Formula & Symmetry & System & Method & Remark & Result \\
\hline
wurtzite AlN & P63mc & Ti on Al's site next to interstitial H, charge -1, Cs symmetry, atom: the defect's H, with 1 Ti and 2 Al as neighbours & r2SCAN & - & largest wavenumber from the one-atom partial Hessian (rest of the lattice frozen) 1841 1/cm; ν̃_E (intermediate-stiffness axis, all other atoms fixed) 1537 1/cm; single-atom vibrational frequency in the softest direction with all other atoms frozen 1211 1/cm \\
aqueous conversion of [Mn(C3H4N2)2(H2O)4]²⁺ (octahedral, sextet, ligand bound by 2 ring N, protonated at ring N ×2) to [Mn(C3H4N2)2(H2O)5]²⁺ (pentagonal bipyramidal, sextet, ligand bound by 2 ring N, protonated at ring N ×2) & - & balanced by liquid water; ligand, in any protonation state: imidazole & ωB97M-V/SMD//B3LYP-D4 with no outer waters & not checked against measurements & ΔG°(25 °C) 20.9 kJ/mol \\
bare zinc-blende ZnS(110) & - & N atom (bonded to 2 C and Si, and to Zn of the surface) of intact adsorbed SiMe3(NMe2), coverage = 0.82/nm2 & PBEsol ΔSCF on r²SCAN+rVV10 geometries & not checked against measurements & N 1s core-level shift relative to N bonded to 2 C and one Si in gas-phase SiMe3(NMe2) 0.80 eV \\
IGZO (ZnInGaO₄) & R3m & Sb incorporated on the In sublattice (Sb(In)), single-mode RTA at T = 300 K, ordered approximant, net defect charge +2 e, 1×10²⁶ defects/m³, e-ph scattering omitted & PBEsol (partly with r²SCAN force constants) + T-matrix and Boltzmann transport & the same calculation in r2SCAN missed its lab check on dopants that give free carriers; the defect's scattering is probably a little low; the real, disordered material conducts heat much less well & MFP below which phonons contribute 50% of the lattice thermal conductivity 190 nm \\